Computed values

Formula; Space group; Case; Functional; Remark; N binding energy (one added atom) [eV]; Volume change on inserting one N atom [Å³]; Total magnetic moment of the cell with one extra N atom relative to the pristine cell [μB]
Sc2TiGa; P-3m1; interstitial N; r²SCAN; -; 4.18; 7.6; -9.28
ErScAl; I4/mmm; N interstitial defect (N_{i}); r²SCAN; 4f moments left out; 4.27; 0.9; 0.00